Calculated properties

- clean RuAl(110) surface, ordered monolayer of the thiol C11H24OS (R-SH → RS* + ½ H2, R = 11-hydroxyundecyl), coverage 5.32 molecules nm⁻², 2 per surface cell: optB88-vdW on rev-vdW-DF2 geometries (remark: not checked against measurements; r2SCAN+rVV10's magnetism here may be an artefact; noisy by about 0.05 eV) WF of the uncoated surface 4.91 eV
- bare Ni(111) substrate, ordered monolayer of C6H6O (R-OH → RO* + ½ H2, R = phenyl), coverage 3.21 molecules nm⁻², 1 per surface cell: optB88-vdW on rev-vdW-DF2 geometries (remark: not checked against measurements; noisy by about 0.05 eV) WF of the uncoated surface 5.38 eV
- bare Pt(111) substrate, ordered monolayer of the carboxylic acid C3H6O2 (R-COOH → RCOO* + ½ H2, R = ethyl), coverage 3.75 molecules nm⁻², 1 per surface cell: optB88-vdW on rev-vdW-DF2 geometries (remark: not checked against measurements; noisy by about 0.05 eV) WF of the uncoated surface 6.00 eV
- bare Ir(111) substrate, ordered monolayer of the thiol C6H5F9S (R-SH → RS* + ½ H2, R = 1H,1H,2H,2H-perfluorohexyl), coverage 3.14 molecules nm⁻², 2 per surface cell: r²SCAN+rVV10 on rev-vdW-DF2 geometries (remark: not checked against measurements) WF of the uncoated surface 5.64 eV